Simulation summary

| crystal | system | theory | remark | defect concentration for a 10% reduction in lattice thermal conductivity at 300 K [per cm³] | defect concentration for a 50% reduction in lattice thermal conductivity at 300 K [per cm³] |
|---|---|---|---|---|---|
| 3C-SiC | Nb-for-Si substitution (Nb_{Si}), q = +1, without phonon-carrier scattering | r²SCAN + T-matrix and Boltzmann transport | this method missed its lab check on dopants that give free carriers; the defect's scattering is probably a little low; may not be converged in the phonon mesh | 2.3e+18 | 5.8e+19 |